With r²SCAN on r²SCAN+rVV10 geometries, we obtain for 2H-MoTe2 (P63/mmc) substitutionally doped with oxygen to 5.4×10²⁰ cm⁻³ (2.08% of the tellurium sites) (layered crystal in bulk form, neutral dopant superlattice, r2SCAN+rVV10 cell parameters of the undoped host, SOC excluded) (remark: not checked against measurements) a ΔEV on doping (host-core aligned) of 0.064 eV, a retained spectral weight at the valence band maximum (VBM) of 91 %, an O character of the VBM of 1.7 %, a ΔE_CBM (doped minus undoped, host cores aligned) of 0.014 eV, a spectral weight retained by the conduction band edge of 56 % and a projection of the CBM state onto O of 0.1 %.
With r²SCAN on r²SCAN+rVV10 geometries, we obtain for 2H-MoSe2 (P63/mmc) substitutionally doped with bromine to 3.2×10²⁰ cm⁻³ (1% of the selenium sites) (layered crystal in bulk form, neutral dopant superlattice, r2SCAN+rVV10 cell parameters of the undoped host, SOC excluded) (remark: not checked against measurements) a ΔEV on doping (host-core aligned) of -0.013 eV, a retained spectral weight at the valence band maximum (VBM) of 99 %, a Br character of the VBM of 0.1 %, a VB edge exchange splitting (minority spin minus majority spin) of 0.005 eV, a ΔE_CBM (doped minus undoped, host cores aligned) of -0.046 eV and a spectral weight retained by the conduction band edge of 79 %.
Calculations on Zn2SnO4 (P4122) doped with Sb on 3.12% of the Zn sites (7.7×10²⁰ cm⁻³) (r2SCAN cell dimensions of the dopant-free crystal, periodic neutral dopants on 4-coordinate sites with O ligands, local point group 2, spin-orbit effects excluded) with DFT (r2SCAN) (remark: not checked against measurements) yield a ΔEV on doping (host-core aligned) of -0.029 eV, a retained spectral weight at the valence band maximum (VBM) of 97 %, a Sb character of the VBM of 0.0 %, a ΔE_CBM (doped minus undoped, host cores aligned) of 0.303 eV, a spectral weight retained by the conduction band edge of 72 % and a projection of the CBM state onto Sb of 7.3 %.
Calculations on cubic ZnS (F-43m) with I on 3.12% of the S sites (8.0×10²⁰ cm⁻³) (periodic array of neutral dopants, at the undoped r2SCAN lattice, no spin-orbit coupling) with TASK on r²SCAN geometries (remark: not checked against measurements) yield a ΔEV on doping (host-core aligned) of -0.026 eV, a retained spectral weight at the valence band maximum (VBM) of 98 %, an I character of the VBM of 2.0 %, a ΔE_CBM (doped minus undoped, host cores aligned) of -0.131 eV, a spectral weight retained by the conduction band edge of 85 % and a projection of the CBM state onto I of 0.3 %.
Calculations on GaSb (F-43m) with Al on 3.12% of the Ga sites (5.5×10²⁰ cm⁻³) (periodic array of neutral dopants, at the undoped r2SCAN+rVV10 lattice, no spin-orbit coupling) with DFT (r2SCAN) (remark: not checked against measurements) yield a ΔEV on doping (host-core aligned) of -0.011 eV, a retained spectral weight at the valence band maximum (VBM) of 100 %, an Al character of the VBM of 0.4 %, a ΔE_CBM (doped minus undoped, host cores aligned) of 0.037 eV, a spectral weight retained by the conduction band edge of 99 % and a projection of the CBM state onto Al of 0.4 %.
Calculations on 2H-MoSe2 (P63/mmc) substitutionally doped with iodine to 3.2×10²⁰ cm⁻³ (1% of the selenium sites) (layered crystal in bulk form, neutral dopant superlattice, r2SCAN+rVV10 cell parameters of the undoped host, SOC excluded) with TASK on r²SCAN+rVV10 geometries (remark: not checked against measurements; its carriers are neither clearly free nor bound) yield a ΔEV on doping (host-core aligned) of -0.010 eV, a retained spectral weight at the valence band maximum (VBM) of 99 %, an I character of the VBM of 0.1 % and a VB edge exchange splitting (minority spin minus majority spin) of 0.017 eV.
Calculations on Hg-doped InAs (F-43m, 5.6×10²⁰ cm⁻³, 3.12% of In sites substituted) (ordered neutral dopants, r2SCAN+rVV10 lattice parameters of the pristine host, spin-orbit coupling neglected) with TASK on r²SCAN geometries (remark: not checked against measurements) yield a ΔEV on doping (host-core aligned) of 0.112 eV, a retained spectral weight at the valence band maximum (VBM) of 94 %, a Hg character of the VBM of 3.6 %, a ΔE_CBM (doped minus undoped, host cores aligned) of 0.031 eV, a spectral weight retained by the conduction band edge of 100 % and a projection of the CBM state onto Hg of 1.7 %.
Calculations on heavily tellurium-doped GaAlAs2 (P-4m2) with 6.25% arsenic-site substitution (1.4×10²¹ cm⁻³) (ordered alloy, periodically repeated neutral dopants, lattice constants fixed at the undoped r2SCAN values, no SOC) with HSE06 on r²SCAN geometries (remark: not checked against measurements) yield a ΔEV on doping (host-core aligned) of -0.089 eV, a retained spectral weight at the valence band maximum (VBM) of 99 %, a Te character of the VBM of 6.0 %, a ΔE_CBM (doped minus undoped, host cores aligned) of -0.068 eV, a spectral weight retained by the conduction band edge of 99 % and a projection of the CBM state onto Te of 3.1 %.
Calculations on bulk ZnTe (F-43m) in which Al substitutes for 6.25% of the Zn (N_Al = 1.1×10²¹ cm⁻³) (ordered neutral dopants, r2SCAN+rVV10 lattice parameters of the pristine host, spin-orbit coupling neglected) with HSE06 on r²SCAN geometries (remark: not checked against measurements) yield a ΔEV on doping (host-core aligned) of -0.082 eV, a retained spectral weight at the valence band maximum (VBM) of 98 %, an Al character of the VBM of 0.3 %, a ΔE_CBM (doped minus undoped, host cores aligned) of -0.132 eV, a spectral weight retained by the conduction band edge of 96 % and a projection of the CBM state onto Al of 6.1 %.
With r²SCAN on r²SCAN+rVV10 geometries, we obtain for 2H-WS2 (P63/mmc) substitutionally doped with molybdenum to 7.7×10²⁰ cm⁻³ (4.17% of the tungsten sites) (layered crystal in bulk form, neutral dopant superlattice, r2SCAN+rVV10 cell parameters of the undoped host, SOC excluded) (remark: not checked against measurements) a ΔEV on doping (host-core aligned) of -0.006 eV, a retained spectral weight at the valence band maximum (VBM) of 100 %, a Mo character of the VBM of 4.0 %, a ΔE_CBM (doped minus undoped, host cores aligned) of -0.012 eV, a spectral weight retained by the conduction band edge of 98 % and a projection of the CBM state onto Mo of 8.2 %.
Calculations on bulk GaSb (F-43m) in which Zn substitutes for 6.25% of the Ga (N_Zn = 1.1×10²¹ cm⁻³) (ordered neutral dopants, r2SCAN+rVV10 lattice parameters of the pristine host, spin-orbit coupling neglected) with TASK on r²SCAN geometries (remark: not checked against measurements) yield a ΔEV on doping (host-core aligned) of 0.130 eV, a retained spectral weight at the valence band maximum (VBM) of 98 %, a Zn character of the VBM of 2.0 %, a ΔE_CBM (doped minus undoped, host cores aligned) of 0.146 eV, a spectral weight retained by the conduction band edge of 96 % and a projection of the CBM state onto Zn of 1.3 %.
Calculations on AlAs (F-43m) with Si on 1.56% of the Al sites (3.4×10²⁰ cm⁻³) (periodic array of neutral dopants, at the undoped r2SCAN lattice, no spin-orbit coupling) with TASK on r²SCAN geometries (remark: not checked against measurements) yield a ΔEV on doping (host-core aligned) of -0.013 eV, a retained spectral weight at the valence band maximum (VBM) of 99 %, a Si character of the VBM of 0.1 %, a ΔE_CBM (doped minus undoped, host cores aligned) of -0.060 eV, a spectral weight retained by the conduction band edge of 98 % and a projection of the CBM state onto Si of 3.5 %.
Calculations on I-substituted SnO2 (P42/mnm, 1.04% of the O sublattice, dopant concentration 5.7×10²⁰ cm⁻³) (supercell with periodic neutral dopants, lattice constants from r2SCAN for the undoped host, m site, no spin-orbit) with DFT (r2SCAN) (remark: not checked against measurements; another form is close in energy, and other methods may prefer it) yield a ΔEV on doping (host-core aligned) of -0.045 eV, a retained spectral weight at the valence band maximum (VBM) of 56 %, an I character of the VBM of 8.4 %, a ΔE_CBM (doped minus undoped, host cores aligned) of 0.008 eV, a spectral weight retained by the conduction band edge of 98 % and a projection of the CBM state onto I of 1.1 %.
Calculations on heavily rhenium-doped ZnO (P63mc, 2.78% of the zinc replaced, 1.2×10²¹ dopant atoms/cm³) (neutral-dopant supercell, cell held at the pristine r2SCAN lattice, point symmetry 1 at the site, spin-orbit coupling omitted) with HSE06 on r²SCAN geometries (remark: not checked against measurements; another form is close in energy, and other methods may prefer it) yield a ΔEV on doping (host-core aligned) of -0.059 eV, a retained spectral weight at the valence band maximum (VBM) of 83 %, a Re character of the VBM of 0.5 % and a VB edge exchange splitting (minority spin minus majority spin) of 0.022 eV.
With LAK on r²SCAN+rVV10 geometries, we obtain for 2H-MoS2 (P63/mmc) with Te on 2.08% of the S sites (7.7×10²⁰ cm⁻³) (bulk layered crystal, periodic array of neutral dopants, at the undoped r2SCAN+rVV10 lattice, no spin-orbit coupling) (remark: not checked against measurements) a ΔEV on doping (host-core aligned) of 0.009 eV, a retained spectral weight at the valence band maximum (VBM) of 99 %, a Te character of the VBM of 0.7 %, a ΔE_CBM (doped minus undoped, host cores aligned) of -0.023 eV, a spectral weight retained by the conduction band edge of 97 % and a projection of the CBM state onto Te of 2.0 %.
With LAK on r²SCAN geometries, we obtain for GaAlAs2 (P-4m2) with C on 6.25% of the Ga sites (6.8×10²⁰ cm⁻³) (ordered alloy, periodic array of neutral dopants, at the undoped r2SCAN lattice, no spin-orbit coupling) (remark: not checked against measurements) a ΔEV on doping (host-core aligned) of -0.011 eV, a retained spectral weight at the valence band maximum (VBM) of 97 %, a C character of the VBM of 0.6 % and a VB edge exchange splitting (minority spin minus majority spin) of 0.013 eV.